Calculated properties

gas-phase dissociation Cu(nacnac)(PF3)⁻ → Cu(nacnac) + PF3⁻, nacnac: N,N'-dimethyl-2,4-pentanediiminato | ωB97M-V//ωB97X-D3(BJ) (remark: not checked against measurements) | dissociation energy (T = 0 K) 1.58 eV
a bilayer of GaSe-type Ga2SeTe (Te-Ga-Ga-Se from the bottom) on ZrSe2 sliding from AbC AbbA to AbC BccB stacking, sites lettered from the bottom, anions in capitals, strained to a common lattice | optB86b-vdW (remark: not checked against measurements; rough, as the gap is nearly or fully closed; sensitive to the choice of valence shells) | interlayer binding energy (in AbC AbbA stacking) 21.68 meV/Å² | energy barrier to sliding out of AbC AbbA stacking 26.14 meV per unit cell | ΔE_slide/A out of AbC AbbA stacking 2.038 meV/Å^2 | sliding barrier out of AbC BccB stacking 8.42 meV per unit cell | peak interlayer shear stress (out of AbC AbbA stacking) 404 MPa
O vacancy with added S near the amorphous Al2O3/amorphous In3GaZn2O8 interface, depth in a-Al2O3 = 0.4 Å, relative to interface 1 | DFT-HSE06 (remark: one site in one model; a lower structure may be missing; the passivant doesn't stay bonded at the defect; its depth differs with its charge; not checked against measurements) | energy gain on capture of a free S atom (positive if bound), Fermi level at the a-In3GaZn2O8 valence band maximum 6.75 eV | sulfur binding energy (positive when bound, relative to the free atom) for a midgap Fermi level in amorphous In3GaZn2O8 2.23 eV
a-InGaO (In:Ga = 1:5), Ga atom (neighbours O at 1.86, 1.90, 1.91 and 1.97 Å; nearest metal Ga at 2.79 Å; 1.82 Å from the defect) at an O vacancy with one H 3.0 Å away (charge 0; as H on metal; the missing O was bonded to 3 Ga; the metals nearest to the vacant site are Ga at 1.6 Å, Ga at 1.8 Å, Ga at 2.2 Å, Ga at 3.5 Å and Ga at 3.5 Å) | HSE06 on r2SCAN geometries (remark: a learned potential made the glass; this form is never the stable one in HSE06) | site-projected s spin magnetisation (PAW sphere) 0.021 electrons | α minus β p-electron population in the atom's PAW sphere 0.029 electrons | on-site d spin population (PAW sphere) 0.016 electrons
bare monoclinic-phase HfO2 (-111) substrate, F atom (bonded to Hf of the surface) of reacted hexafluorobutadiene (split into C4F5 (on Hf and O) and F (on Hf)), 0.76 nm⁻² coverage | HSE06 ΔSCF on r2SCAN+rVV10 geometries (remark: not checked against measurements; other products may be lower) | F 1s core-level shift vs. gas-phase C4F6 (F bonded to C, F–C bond length 1.35 Å) -5.11 eV
bare InAs(110), etch step *InF + F2(g) → *InF-F + F (on 1 As), where F is shared with In (F2 splitting its F-F bond; once the site has reacted with 1 F2), 1.57 nm² cell | r2SCAN+rVV10 | bond length of the newly formed In–F bond in the product state 2.23 Å
a-InGaO (In:Ga = 2:1), In atom (with a share of the trapped electrons; neighbours O at 2.08, 2.25, 2.28, 2.28 and 2.29 Å; nearest metal In at 3.01 Å; 2.08 Å from the defect) at an O vacancy (charge 0; the missing O was bonded to 3 In and 1 Ga; nearest metals In at 2.0 Å, In at 2.1 Å, In at 2.1 Å, Ga at 2.3 Å and Ga at 4.0 Å) | HSE06 on r2SCAN geometries (remark: such values missed their lab check, which had only other elements; a learned potential made the glass; it may ionize in a larger cell) | ¹¹⁵In quadrupole coupling C_Q (eQV_zz/h) -179 MHz | electric field gradient asymmetry parameter 0.85
otherwise clean (110)-oriented GaAs surface, reaction Al(CH3)2* → AlCH3* + CH3(g) (desorption of a radical) at a surface As atom, periodic surface cell, 1.35 nm² | RPBE//r2SCAN+rVV10 (remark: not checked against measurements) | E_desorption 2.48 eV
gas-phase ligand exchange Ir(cod)Cp + AlH3 → IrH(cod) + AlH2Cp, cod: 1,5-cyclooctadiene | ωB97X-D3(BJ) | 298 K reaction entropy at 1 bar 47.5 J/(mol K) | ΔZPE_rxn 3.4 kJ mol⁻¹
one CH4 molecule on suspended single-layer hexagonal BN containing an 16-atom vacancy of four rings fused as in pyrene, with 10 edge atoms each passivated by a single H, two-sided asymmetry of the relaxed defect, with one side defined as upper | RPBE-D3(0) on r2SCAN+rVV10 geometries (remark: r2SCAN+rVV10 missed its lab check on the few such cases measured) | adsorption energy (in its physisorption well on the way in from above, negative if bound) -0.216 eV
interstitial H at the Σ3 (111)[1-10] symmetric tilt grain boundary in diamond-cubic Si, charge +1, GB area of 1.16 nm² per solute atom | DFT-HSE06 (remark: not checked against measurements; no finite-size charge correction) | E_seg at the most stable segregation site, relative to an interstitial site in bulk Si (negative if bound) -0.07 eV
N-doped ZnTe (F-43m, 5.6×10²⁰ cm⁻³, 3.12% of Te sites substituted), periodic impurity array (q = 0), undoped r2SCAN+rVV10 latt. params., w/o SOC | LAK on r2SCAN geometries (remark: the same calculation in HSE06 missed its lab check) | calculated shift in bandgap energy from the undoped to the doped crystal (host-like band edges) -0.511 eV
an O vacancy with added 2 F near the interface of amorphous HfO2 on amorphous SiO2, 5.5 Å into the amorphous SiO2 from interface 1 | HISS (remark: one site in one model; not checked against measurements) | binding energy of 2 F relative to free atoms (positive = bound), in charge state 0 before and after 9.53 eV | energy required to remove 2 F as free atoms, with EF at the VBM of amorphous HfO2 5.67 eV | binding energy against dissociation into 2 free F atoms (positive = bound), at EF = EV + Eg/2 of amorphous HfO2 9.53 eV | passivation energy gain relative to 2 free F atoms (positive = bound), for the Fermi level at EC in a-HfO2 9.53 eV
WSi2 deposition via W(CH3)6(g) + Si2H6(g) → WSi2(s) + 3 H2(g) + 6 CH3(g) | CCSD(T) with measured sublimation enthalpies and rev-vdW-DF2's formation energy of the solid | 298 K reaction enthalpy 4.57 eV
RuTi in Pm-3m, Au diffusion via vacancies, substitutional on the Ru site, paired with V_Ru | DFT-r2SCAN | gold Bader net charge in the minimum-energy state -1.75 e | magnetic moment of Au in the lowest-energy state 0 μB | relaxation volume Ω_rel of the lowest-energy state 0.6 Å³ | shortest Au–Ti interatomic distance in the most stable configuration 2.72 Å | shortest Au–Ru interatomic distance in the most stable configuration 3.05 Å
rutile (titanium(IV) oxide), H_i–Mg_Ti complex, charge 0, spin 1/2, about C1 symmetry, nucleus: O with 3 Ti at 1.95 to 1.97 Å, 2.73 Å from the atom with the most spin | DFT-HSE06 (remark: this charge is never the stable one) | ¹⁷O A_iso -7.22 MHz | anisotropic ¹⁷O hyperfine coupling constant b (A∥ = a + 2b) -5.10 MHz | ¹⁷O NQCC 1.87 MHz | asymmetry parameter η 0.73 | net spin within the atom's Voronoi cell 0.028 electrons | l = 0 projected spin population in the atom's PAW sphere 0.001 electrons
a-InZnO (In:Zn = 2:1), O atom (bonded to 2 In and 2 Zn at 1.95 to 2.42 Å), pristine, quenched model 3 | LAK on r2SCAN geometries (remark: such values missed their lab check; a learned potential made the glass; the sign means little, as η is near 1) | C_Q(¹⁷O) 1.59 MHz
a-GaZnO (Ga:Zn = 5:1), O atom (bonded to 2 Ga and 1 Zn; 2.89 Å from the defect) at interstitial H (charge -1; as H on metal; nearest metals Ga at 1.5 Å, Ga at 2.7 Å, Ga at 2.8 Å, Ga at 3.2 Å and Zn at 3.4 Å) | DFT-r2SCAN (remark: such values missed their lab check; a learned potential made the glass; usually not the lowest form at this charge) | C_Q(¹⁷O) 5.42 MHz | electric field gradient asymmetry parameter 0.38
Ga2O3 in the amorphous state, O atom (bonded to 3 Ga at 1.78 to 2.00 Å), pristine, quenched model 5 | r2SCAN with semicore states (remark: such values missed their lab check; a learned potential made the glass) | C_Q(¹⁷O) 5.34 MHz
a-InGaO (In:Ga = 3:1), In atom (neighbours O at 2.06, 2.08, 2.10, 2.16 and 2.32 Å; nearest metal In at 3.22 Å), pristine, quenched model 6 | DFT-r2SCAN (remark: not checked against measurements; a learned potential made the glass) | In 1s XPS binding energy shift (initial-state approximation) referenced to the mean of all In sites in the defect-free film -0.26 eV
the reaction CO* → C* + O* on Rh(211) precovered with 9.4 CO per nm², 1.07 nm² cell | harmonic transition-state theory on r2SCAN+rVV10//rev-vdW-DF2 (remark: the same calculation in rev-vdW-DF2 missed its lab check on clean surfaces' barriers; the barrier may be too high, as the path starts above the reactants' lowest state; the slab's lower magnetic state isn't used) | 200 °C forward rate constant, log10(k/s⁻¹) -14.1 | 300 °C forward rate constant, log10(k/s⁻¹) -9.4 | 400 °C forward rate constant, log10(k/s⁻¹) -6.2 | log10 of the reverse rate coefficient in s⁻¹ per surface site at 300 °C, for unit coverages of the reacting species -0.7 | log10(reaction probability per collision from the gas) at 300 °C, site blocking by the layer ignored -10.5
shorted metal-ferroelectric-metal structure of Pca2_1 Hf0.5Zr0.5O2(001) with Ti-terminated TiN(111) as top and bottom electrodes, 8 cation layers, ordered alloy, rock-salt TiN pseudomorphic to the film, abrupt, single domain, P = 0 for cubic fluorite, electrode metal of the first plane at the top interface substituted by Pt, P pointing at the top interface | HSE06 band edges on the r2SCAN+rVV10 line-up (remark: this method missed its lab check; an electrode reconstructed) | electron barrier Φe at the interface with negative bound polarization charge 1.55 eV | electron Schottky barrier height with polarization pointing toward the interface 3.26 eV | depth of the valence-band maximum below the electrode Fermi level (P away from the interface) 4.26 eV | hole barrier height for polarization directed toward the interface 2.55 eV
gaseous Mo(NtBu)Me, name: (tert-butylimido)(methyl)molybdenum | binary-encounter-Bethe (BEB) theory on G0W0 levels//ωB97X-D3(BJ) (remark: not checked against measurements) | electron-impact total ionization cross section (TICS) at 8 eV 0.0759 Å² | electron-impact total ionization cross section (TICS) at 10 eV 0.817 Å² | electron-impact total ionization cross section (TICS) at 12 eV 2.10 Å² | electron-impact total ionization cross section (TICS) at 15 eV 4.93 Å² | electron-impact total ionization cross section (TICS) at 20 eV 10.4 Å² | electron-impact total ionization cross section (TICS) at 30 eV 17.6 Å²
lead(II) zirconate in Pbam, Fe_Zr defect, atoms exchanged with reservoirs of the pure elements | DFT-HSE06 (remark: a hybrid suits this metal reservoir poorly; not checked against measurements) | formation energy ΔEf with the Fermi level at the center of the bandgap 5.88 eV | lowest-formation-energy charge state at midgap -1 e | formation energy E_f of the defect with charge +4 for a Fermi level at the top of the valence band 6.72 eV | formation energy E_f of the defect with charge +3 for a Fermi level at the top of the valence band 6.77 eV | formation energy E_f of the defect with charge -1 for a Fermi level at the top of the valence band 7.84 eV | formation energy E_f of the defect with charge -2 for a Fermi level at the top of the valence band 10.33 eV